Formula	Symmetry	System	Method	Remark	Result
NbW2Se2S3Cl	Pm, #6	-	HSE06+D3	-	E_f -0.97 eV/atom
PbY8In7O24	P-1, #2	-	r2SCANh	-	computed Eg 2.12 eV
NaHg2GaTe4	I-42m, #121	face: (0 0 1)	r2SCAN+rVV10	with most of the surface rearranged	Wulff-averaged surface energy 0.26 J m-2; area fraction of the dominant facet family in the Wulff shape 48 %; degree of flatness of the equilibrium particle shape 1.33; elongation of the equilibrium morphology 1; ECS sphericity 0.90; formation energy E_f of 5 nm NPs -0.332 eV/atom
CuMg15Ni16O32	I4/mmm, #139	-	HSE	-	calculated density 5.33 g/cm^3; E_hull (compound itself excluded from the hull) 4 meV per atom
AgHgVO4	Pnma	(201) surface	r²SCAN	-	VBM depth below vacuum 6.22 eV
LuGaF6	R-3, #148	(01-12) surface plane	r²SCAN	-	VBM depth below vacuum 9.78 eV
Mg2Hf5O12	P-1	(111) surface	r²SCAN	-	r2SCAN molecular adsorption energy of CH4 -0.14 eV
Zr5Ge4	P41212, #92	(101) surface plane	r²SCAN	-	specific surface energy 1.66 J m-2